DFT results

Crystal	Symmetry	System	Theory	Remark	Result
Mg5AgZn2	Fmmm	neutral O interstitial, 32-atom cell	HSE	-	density of electronic states g(E) within roughly 0.4 eV on either side of the Fermi level 0.264 states/eV per atom
Zr-Ga-Bi compound Zr6GaBi	Pm-3	Hf-for-Zr substitution, 1 in 24	BEEF-vdW	-	density of electronic states g(E) within roughly 0.4 eV on either side of the Fermi level 1.245 states/eV per atom
NiAuBi3	P21/m	-	SG4	-	density of electronic states g(E) within roughly 0.4 eV on either side of the Fermi level 0.447 states/eV per atom
CSi7	Pm	-	GGA-PBEsol	-	density of electronic states g(E) within roughly 0.4 eV on either side of the Fermi level 0.115 states/eV per atom
titanium niobium sulfide (TiNb3S8)	P-3m1	-	rev-vdW-DF2	-	density of electronic states g(E) within roughly 0.4 eV on either side of the Fermi level 0.504 states/eV per atom; formation energy referenced to the P-3m1 phases of TiS2 and NbS2 1.104 meV/atom
Sc-Ir-Pd-Zn compound Sc4Ir2PdZn	R-3m	-	vdW-DF3-opt1	-	density of electronic states g(E) within roughly 0.4 eV on either side of the Fermi level 0.587 states/eV per atom
strontium lanthanum titanium oxide (SrLaTi2O6)	Pmn21	N-for-O substitution (site 3 of 4), 1 in 24	HSE	-	density of electronic states g(E) within roughly 0.4 eV on either side of the Fermi level 0.216 states/eV per atom
uranium manganese phosphide (UMn4P2)	P42/mnm	-	r²SCAN	-	density of electronic states g(E) within roughly 0.4 eV on either side of the Fermi level 1.297 states/eV per atom
barium titanium oxide (Ba2Ti6O13)	C2/m	Y-for-Ti substitution (site 3 of 3), 1 in 12	vdW-DF-cx	-	density of electronic states g(E) within roughly 0.4 eV on either side of the Fermi level 0.297 states/eV per atom
tantalum titanium carbide (Ta2TiC3)	P-3m1	-	r2SCAN+SOC	-	density of electronic states g(E) within roughly 0.4 eV on either side of the Fermi level 0.297 states/eV per atom
tantalum tungsten molybdenum nitride (Ta2WMoN4)	P3m1	neutral Ta vacancy (site 2 of 2), 32-atom cell	r2SCAN+rVV10	-	density of electronic states g(E) within roughly 0.4 eV on either side of the Fermi level 0.211 states/eV per atom
Ti6Rh7Al16	Fm-3m	Nb substituting for Ti, 1 in 6	r²SCAN	-	density of electronic states g(E) within roughly 0.4 eV on either side of the Fermi level 0.429 states/eV per atom
Ta-Pd-Ga compound TaPd9Ga2	P4/mmm	neutral Pd-on-Ga antisite defect, 48-atom cell	r²SCAN	-	density of electronic states g(E) within roughly 0.4 eV on either side of the Fermi level 0.537 states/eV per atom
Ca-Au-Sn compound Ca2Au9Sn	C2/m	Pd-for-Au substitution (6-fold site), 1 in 27	r²SCAN	-	density of electronic states g(E) within roughly 0.4 eV on either side of the Fermi level 0.339 states/eV per atom
Nb2S5Se3W2	Pm	P-for-Se substitution (site 1 of 3), 1 in 6	GFN1-xTB (tight binding)	-	density of electronic states g(E) within roughly 0.4 eV on either side of the Fermi level 0.786 states/eV per atom
Au-Cu-Sn compound AuCu2Sn3	R-3c	neutral Cu vacancy, 24-atom cell	SG4	-	density of electronic states g(E) within roughly 0.4 eV on either side of the Fermi level 0.360 states/eV per atom
Hf3O	P6322	-	r²SCAN	-	density of electronic states g(E) within roughly 0.4 eV on either side of the Fermi level 0.504 states/eV per atom
Hf2O	Pnnm	Cl substituting for O, 1 in 8	r²SCAN	-	density of electronic states g(E) within roughly 0.4 eV on either side of the Fermi level 0.321 states/eV per atom
titanium tungsten molybdenum sulfide (Ti2WMoS8)	Imm2	neutral H interstitial, 24-atom cell	r2SCAN+rVV10	doubtful: the average over energy may be far from the value at the Fermi level itself, and can even change the other way	density of electronic states g(E) within roughly 0.4 eV on either side of the Fermi level 0.262 states/eV per atom
cobalt iron germanide (Co2FeGe)	Pm-3m	-	HSE	-	density of electronic states g(E) within roughly 0.4 eV on either side of the Fermi level 0.122 states/eV per atom; largest atomic spin magnetic moment 3.253 Bohr magnetons
Sc2Pd3Au4	C2/m	-	HSE	-	density of electronic states g(E) within roughly 0.4 eV on either side of the Fermi level 0.368 states/eV per atom
AsSbSe2Y4	P2/m	W-for-Sb substitution, 1 in 4	HSE	-	density of electronic states g(E) within roughly 0.4 eV on either side of the Fermi level 0.329 states/eV per atom
L12 Al3Ti	-	Fe-for-Al substitution, 1 in 24	GGA-PBEsol	-	density of electronic states g(E) within roughly 0.4 eV on either side of the Fermi level 0.507 states/eV per atom; spin polarization around the Fermi energy -7.20 %; largest atomic spin magnetic moment 1.182 Bohr magnetons
cobalt silicide (Co5Si3)	P63/mcm	neutral Co vacancy (15-fold site), 32-atom cell	OFR2	-	density of electronic states g(E) within roughly 0.4 eV on either side of the Fermi level 0.735 states/eV per atom; spin polarization around the Fermi energy -46.16 %; net spin magnetic moment per cell 12.85 Bohr magnetons; largest atomic spin magnetic moment 0.999 Bohr magnetons